Computed values

K<sub>2</sub>BeZnP<sub>2</sub> (potassium beryllium zinc phosphide) (space group P-6m2, #187) / r2SCAN+rVV10 / magnetic moment per atom: 0.00 μ_B/atom
PbOsCl<sub>6</sub> (lead osmium chloride) (space group R-3, #148) / r2SCAN+rVV10 / magnetic moment per atom: 0.00 μ_B/atom
Mn<sub>4</sub>PtAu intermetallic (space group P4/mmm, #123) / r2SCAN meta-GGA / magnetic moment per atom: 0.00 μ_B/atom
RaIBr (space group P4/nmm) / r2SCAN+rVV10 / magnetic moment per atom: 0.00 μ_B/atom
LiU<sub>6</sub>Be<sub>2</sub> intermetallic (space group P6/mmm, #191) / r2SCAN meta-GGA / magnetic moment per atom: 0.00 μ_B/atom
LiHoSe<sub>2</sub> (lithium holmium selenide) (space group R-3m, #166) / r2SCAN meta-GGA (remark: 4f moments left out) / magnetic moment per atom: 0.00 μ_B/atom
Cs<sub>3</sub>TaTe<sub>4</sub> (cesium tantalum telluride) (space group I-43m, #217) / r2SCAN+rVV10 / magnetic moment per atom: 0.00 μ_B/atom
Gd<sub>2</sub>Pd<sub>4</sub>PtHg intermetallic (space group Cmmm, #65) / r2SCAN meta-GGA / magnetic moment per atom: 0.00 μ_B/atom
TlFeCl<sub>4</sub> (thallium iron chloride) (space group I4<sub>1</sub>/a, #88) / DFT (PBE) / magnetic moment per atom: 0.00 μ_B/atom
In(OH)<sub>3</sub> (space group R3c, #161) / r2SCAN+rVV10 / magnetic moment per atom: 0.00 μ_B/atom
beta-FeP<sub>4</sub> / DFT (PBE) / magnetic moment per atom: 0.00 μ_B/atom
LiMn<sub>2</sub>SbO<sub>6</sub> (space group P312, #149) / r2SCAN meta-GGA / magnetic moment per atom: 0.20 μ_B/atom